With B3LYP-D4/C-PCM, we obtain for the third transition state in the aqueous cleavage of the Si-Si bond of Si(SiH3)F2-SiH3 (a cluster model of silicon) by F⁻ with NH4⁺ (3 further explicit waters, etchant at 1 mol/L, its parts already together, associative path; at this point: 2 H transfers) a distance between the central Si and the leaving Si of 5.906 angstrom and a magnitude of the unstable-mode frequency of 684 cm-1.
Calculations on the reaction triazole* → triazole at a full inhibitor layer of 1,2,4-triazole (bound by triazole + OH* → C2H2N3* + H2O; 2.7 per nm²) on amorphous Al₂O₃ with 7.2 OH/nm² (1.11 nm² supercell) with ωB97M-V//r²SCAN+rVV10 (remark: r2SCAN+rVV10 missed its lab check on layers' densities and losses; one patch of a glass that a learned potential made; the slab has a lower form) yield an energy of reaction to the adsorbed products of 0.51 eV, an energy of reaction to the separated products of 1.85 eV and a byproduct desorption energy, E_des of 1.35 eV.
Calculations on an O atom (bonded to 1 In and 3 Zn at 1.96 to 2.17 Å) in amorphous In-Zn-O with In:Zn = 1:1 (non-defective cell, melt-quench realization 2) with LAK on r²SCAN geometries (remark: such values missed their lab check; a learned potential made the glass; the sign means little, as η is near 1) yield an electric quadrupole coupling constant C_Q of the O-17 nucleus of 2.15 MHz.
With LDA, we obtain for vacancy-compensated Sc-doped Pca2₁ ZrO₂, Sc on 6.25% of cation sites and vacancies on 1.56% of O sites (one Zr₃₀Sc₂O₆₃ quasi-random supercell as a single-domain (001) film, equibiaxial strain of +3%, Voigt axes set with 1 on the long axis and 3 on the polarization vector counted from the fluorite structure) (remark: not checked against measurements) an effective piezoelectric coefficient d33,f of a clamped film along the film normal of -7.47 pm/V.
With LDA, we obtain for a perovskite cell of 4 SrTiO₃ units with 1 of its strontium atoms replaced by barium ((001) film clamped to the lattice of SrRuO3, space group Pm) (remark: not checked against measurements; for one orientation of the dopants; its symmetry isn't settled) a calculated VBM–CBM gap of 1.84 eV.
With RPBE + Boltzmann transport with electron-phonon scattering, we obtain for Heusler SnCuRh₂ (remark: the same calculation in r2SCAN missed its lab check) a resistivity due to electron-phonon scattering at 295 K of 5.46 μΩ-cm and an EMFP at 295 K (ρλ product / phonon-limited resistivity) of 25.9 nm.
With transition-state theory on optB88-vdW//r²SCAN+rVV10, we obtain for the reaction Ru(cymene)(chd) → C16H21Ru* + H* (by C-H scission; Ru(cymene)(chd) = (1,3-cyclohexadiene)(p-cymene)ruthenium) at a full inhibitor layer of aniline (bound by aniline → C6H6N* + ½ H2; 1.9 per nm²), less one molecule per cell, on clean (0001) surface of ruthenium (A = 1.57 nm², P = 10 Pa) (remark: not checked against measurements; a higher saddle may lie on the way; with estimated vibrations) a log10(k_−1/s⁻¹) for the reverse step at 250 °C of 11.2 and a base-10 logarithm of the reactive sticking coefficient, 250 °C of 0.0.
Calculations on the Σ3 (111)[11̄0] symmetric tilt CSL boundary in CsCl-type IrAl with Al substituted by Ru (replacing the most tightly squeezed aluminum atom, one solute atom for every 0.62 nm²) with r2SCAN (remark: not checked against measurements; the solute relaxes over 1 Å off that site) yield an energy change on moving the solute from a substitutional site in bulk IrAl to the segregation site of -1.49 eV.
With harmonic transition-state theory on rev-vdW-DF2, we obtain for the bond scission of adsorbed Nb(CO)₂ that gives Nb(CO)* and CO* on the Si-terminated (101̄2) surface of NbSi₂ (remark: this method missed its lab check on barriers; the barrier may be too low, as DFT didn't follow the whole path) a decadic logarithm of the forward rate coefficient in s⁻¹ at 200 °C of 5.9, a decadic logarithm of the forward rate coefficient in s⁻¹ at 300 °C of 7.0 and a decadic logarithm of the forward rate coefficient in s⁻¹ at 400 °C of 7.8.
With LAK on r²SCAN geometries, we obtain for a Zn atom (bonded to 3 O and 1 H; to 4 O without the defect; 2.24 Å from the defect) at an O vacancy holding one H (charge -1; as H on metal; the missing O was bonded to 1 Ga and 2 Zn; nearest metals Ga at 1.8 Å, Zn at 2.3 Å, Zn at 2.7 Å, In at 3.1 Å and Ga at 3.8 Å) in amorphous InGaZnO4 of low density (4.75 g/cm³) (remark: such values missed their lab check; a learned potential made the glass; metals trap two of the electrons, and in HSE06 such forms are almost never as stable as charge +1) a ⁶⁷Zn NQCC (C_Q) of 48.1 MHz.
Calculations on dissociation of adsorbed SiClF₃ into adsorbed SiClF₂ and an adsorbed F atom on Ni-terminated δ-Ni₂Si(100) (axes b < a < c) with RPBE//rev-vdW-DF2 (remark: DFT didn't follow the whole path; the reactant is unbound in this method, so this means little) yield a reaction barrier measured from the adsorbed reactant of 1.05 eV.
With r2SCAN, we obtain for tetragonal Hg₂Ca₃ (No. 127) an a-axis length of 8.488 angstrom and a c-axis length of 4.185 angstrom. In the lab, it shows a = 8.476, c = 4.197 Å (U3Si2 type).
With rev-vdW-DF2, we obtain for the SiHCl₃ adsorbate on a Mo/Si-terminated (110) slab of tetragonal MoSi₂ a ZPE change on adsorption of -0.04 eV, a net atoms-in-molecules (AIM) charge of the adsorbate of -0.69 e, a work function change upon adsorption at one adsorbate per 1.25 nm² of 0.58 eV and a highest unscaled harmonic adsorbate frequency ω_max of 1634 cm-1.
With r2SCAN, we obtain for a sulfur atom occupying a nitrogen lattice site (S_{N}) in β-silicon nitride (charge +1, C3h symmetry, atom: the defect's S, with 3 Si as neighbours) an ω_E (stiffest axis, all other atoms clamped) of 502 cm-1, a middle principal Einstein frequency of the atom with the rest of the lattice held fixed of 502 cm-1 and an Einstein-oscillator wavenumber ν̃_E for one atom vibrating along its axis of smallest force constant in an otherwise rigid lattice of 243 cm-1.
With rev-vdW-DF2 on r²SCAN+rVV10 geometries, we obtain for the reaction Si-O + HCl → Si-Cl + H-O of one molecule with one Si-O bond in amorphous Si₂N₂O network (one 1.63 Å bond screened for low saddle-point and product energies, nearest neighbours 3 O plus 1 N for the attacked Si and 2 Si for the leaving O, whose bond angle is 120°) (remark: barely checked against measurements; a learned potential made the glass; probably about 0.2 eV too low, to judge by coupled cluster on molecules; the attacked bond doesn't fully break) a relative TS energy ΔE_TS (w.r.t. the gas-phase reactant and guest-free glass) of 0.39 eV and an E_TS − E(lowest state of the molecule beside the bond) of 0.38 eV.
With LDA, we obtain for wurtzite GaN with Yb on 8.33% of the cation sites (stress-free, one quasi-random Ga44Yb4N48 cell) (remark: the same calculation in r2SCAN+rVV10 missed its lab check) a high-frequency relative permittivity ε_∞ perpendicular to c of 5.83 and an ion-clamped dielectric constant parallel to c of 6.00.
Calculations on cleavage of the CO–N bond in gas-phase NCO (parent molecule: the neutral radical of the isocyanato ligand) with r²SCAN-D4//ωB97X-D3(BJ) (remark: not checked against measurements) yield a bond dissociation energy (BDE) at 0 K of 2.88 eV.
With LAK + Boltzmann transport with a constant mean free path, we obtain for cubic Laves phase PbAu₂ (structure optimized with r2SCAN) (remark: not checked against measurements) an orbital MR (B ⊥ I, Bλ = 100 T nm, three-axis average) of 10 %, an orbital MR (B ⊥ I, Bλ = 1000 T nm, three-axis average) of 300 %, a relative resistivity change from orbital motion in a longitudinal magnetic field, averaged over three axes at Bℓ = 100 T nm of 2.8 % and a relative resistivity change from orbital motion in a longitudinal magnetic field, averaged over three axes at Bℓ = 1000 T nm of 16 %.
Calculations on the gas-phase dissociative electron attachment e⁻ + WCl5(NH2) → WCl4(NH2) + Cl⁻ with B2GP-PLYP-D3(BJ)//ωB97X-D3(BJ) (remark: not checked against measurements) yield a thermodynamic threshold energy at 0 K of -1.40 eV.
Calculations on Rh(C₂H₄)₂(acac) on Rh(211) (acac: acetylacetonate) with rev-vdW-DF2 yield a d(C–H) in the adsorbate of 1.16 angstrom, a largest Rh-O bond length inside the adsorbate of 2.23 angstrom and a largest C-O bond length inside the adsorbate of 1.35 angstrom.
Calculations on the uncharged aqueous species [Ca(HPO₄)(H₂O)₇] (dodecahedral, singlet, ligand bound by 1 phosphoryl O, protonated at phosphoryl O; ligand, in any protonation state: phosphate) with ωB97M-V/SMD//B3LYP-D4 with 12 explicit outer waters yield a net intrinsic atomic orbital charge of the outer-sphere water molecules of -0.08 e.
Calculations on gaseous Mn(allyl)⁺ (sextet, cation of: (allyl)manganese) with ωB97M-V//ωB97X-D3(BJ) (remark: the quartet is spin-contaminated, so the true gap may differ much) yield a ΔE_el(sextet → quartet) of 0.39 eV.
Calculations on a Ga atom (bonded to 5 O; 3.18 Å from the defect) at an O vacancy holding one H (charge +1; as H on metal; the missing O was bonded to 2 In and 1 Ga; nearest metals In at 2.0 Å, In at 2.4 Å, Ga at 2.4 Å, Ga at 3.2 Å and Zn at 3.5 Å) in In-Ga-Zn oxide (amorphous, 3:1:2 metal atomic ratio) with r2SCAN (remark: such values missed their lab check; a learned potential made the glass) yield a nuclear quadrupole coupling constant C_Q of ⁷¹Ga of -18.6 MHz and a η_Q of 0.74.
With ωB97X-D3(BJ), we obtain for gaseous N2F4 (name: tetrafluorohydrazine) an internuclear distance of the N–F bond of 1.365 angstrom and an interatomic distance d(N-N) of 1.456 angstrom.